DFT results

According to WC, Pb3ZnSTe2Se (Pm) has an energy of mixing ΔE_mix (reference states: Pb3ZnSTe3 and Pb3ZnSSe3, both in space group Amm2) of 12.36 meV per atom.